Calculated properties

According to LDA, a substitutional Sb impurity at the Se site (site 3 of 4) in monoclinic hafnium zirconium tantalum selenide (HfZr₂TaSe₈) in P2/m (1/16 substitution) has a D(E) averaged from about 0.4 eV below to about 0.4 eV above EF of 0.303 states/eV per atom.

According to LDA, a substitutional Ge impurity at the S site in 2H-NbS₂ in P6₃/mmc (with 6.25% germanium) has a D(E) averaged from about 0.4 eV below to about 0.4 eV above EF of 0.521 states/eV per atom.

At the MS-B86bl level, a substitutional Ga impurity at the In site in rhombohedral intermetallic La₃Ir₈In in R3m (1/4 substitution) shows a D(E) averaged from about 0.4 eV below to about 0.4 eV above EF of 0.881 states/eV per atom.

According to OFR2, cubic strontium aluminum gallium oxide (Sr₆AlGaO₂) in Fm-3m has a D(E) averaged from about 0.4 eV below to about 0.4 eV above EF of 0.694 states/eV per atom.

According to PBEsol, a neutral vacant Ga site in rhombohedral silver gallium telluride (AgGaTe₂) in R3m (simulation box of 28 atoms) has a D(E) averaged from about 0.4 eV below to about 0.4 eV above EF of 0.331 states/eV per atom.

At the vdW-DF-C09 level, orthorhombic NbSiC₂ in Pmn2₁ shows a D(E) averaged from about 0.4 eV below to about 0.4 eV above EF of 0.457 states/eV per atom.

According to r2SCAN, La substituting for Y (3-fold site) in Y5Ir2Sb in I4/mcm (5% La) has a D(E) averaged from about 0.4 eV below to about 0.4 eV above EF of 0.805 states/eV per atom.

According to r²SCAN+SOC, a substitutional Bi impurity at the Sb site (4-fold site) in tetragonal Y₂Ni₄GeSb₃ in P-4m2 (1/12 substitution) has a D(E) averaged from about 0.4 eV below to about 0.4 eV above EF of 0.468 states/eV per atom.

According to r2SCAN, a neutral As-on-Co antisite (12-fold site) in CrCo5As in P4/mmm (28-atom cell) (remark: doubtful: the cells may be in different spin or electronic states, so their differences needn't come from the stated change) has a D(E) averaged from about 0.4 eV below to about 0.4 eV above EF of 0.926 states/eV per atom, a DOS spin polarization near EF of 33.76 %, a total spin magnetic moment of the cell of 5.674 μ_B and a largest single-site spin moment (m_max) of 1.922 μ_B.

According to PBEsol, a neutral Ti-on-Si antisite in tetragonal titanium cobalt silicide (TiCoSi) in P4/nmm (simulation box of 24 atoms) has a D(E) averaged from about 0.4 eV below to about 0.4 eV above EF of 0.776 states/eV per atom.

At the HSE06 level, a neutral In vacancy (5-fold site) in Ba4SrIn6 in P-6m2 (33-atom cell) shows a D(E) averaged from about 0.4 eV below to about 0.4 eV above EF of 0.506 states/eV per atom.

At the HSE06 level, NbRu2Ni in P4/mmm shows a D(E) averaged from about 0.4 eV below to about 0.4 eV above EF of 0.563 states/eV per atom.